DFT results

MoTc2B2 (C2/m), (001) surface by PBEsol → surface energy 2.96 J m⁻²
tetragonal Al8Fe4Ho (I4/mmm), (100) facet by r2SCAN → surface energy 1.66 J m⁻²